Within RPBE on r2SCAN geometries, Ge_Zr substitutional defect in amorphous Ru₅₀Zr₅₀ (site-averaged) (remark: the same calculation in r2SCAN missed its lab check; a learned potential made the glass; only 1 site gave a value; sites were chosen for an easy hop of the host's atom) is found to have an activation energy of the vacancy hop relative to Zr's own (barrier difference less binding) of -0.25 eV.
Within r2SCAN, Nb_Zr substitutional defect in amorphous Cu₅₀Zr₅₀ (site-averaged) (remark: this method missed its lab check; a learned potential made the glass; only 1 site gave a value; sites were chosen for an easy hop of the host's atom) is found to have an activation energy of the vacancy hop relative to Zr's own (barrier difference less binding) of 0.59 eV.